DFT results

CaZn3O4 (Amm2) by DFT (PBE) => ΔHf -1.74 eV per atom
TeMoO6 (P4mm) by rSCAN => CBM effective mass 0.33 m0
HfNb2N3 (I4/mmm) by rev-vdW-DF2 => electronic density of states near the Fermi level (within about 0.2 eV) 0.294 states/eV per atom
Ta6HfSiC4 (P-6m2) by DFT (PBE) => density 13.52 g cm⁻³, mean nearest-neighbour (NN) spacing 2.320 Å, lattice parameter a 3.146 Å, c lattice constant 19.21 Å, average distance from the Hf site to its 12 nearest neighbors 3.135 Å
wurtzite HgTe by DFT (PBE) => ΔHf -0.19 eV per atom; vs measured: HgTe (cubic, F-43m): formation enthalpy -32.2 kJ/mol, or -0.167 eV/atom (298 K)
Sn2C (P3m1) by SCAN (remark: doubtful: it includes the strain energy of another functional's geometry) => ΔHf 0.68 eV per atom
TiVGa5 (Pmc21) by r2SCAN meta-GGA => lattice parameter a 2.722 Å, b lattice parameter 8.988 Å, c lattice constant 9.000 Å, density 6.748 g cm⁻³, mean nearest-neighbour (NN) spacing 2.665 Å, shortest V–X distance (X in the first shell) 2.639 Å
SnGe3Si2N8 (Pm), -0.8% uniaxial strain along [010] by DFT (PBEsol) => volume 12.2 A^3/atom
CoFe (C2/m), +4.5% uniaxial strain along [010] by WC => magnetic moment per atom 2.18 μB per atom; vs measured: unstrained CoFe (Pm-3m): saturation moment per atom 2.4 μB (nearly complete atomic order)
Sn2SiGeO8 (Cmmm), at 4 GPa by r2SCAN meta-GGA => CBM effective mass 0.26 m0
ordered Ta0.8Nb0.2C (I4/mmm) by r2SCAN meta-GGA => electronic density of states near the Fermi level (within about 0.2 eV) 0.309 states/eV per atom
HfNBr (Pmmn) by PBE+D3(BJ) => frequency of the lowest Γ-point optical mode (negative values denote imaginary frequencies) 57.27 cm-1, average ε∞ 5.412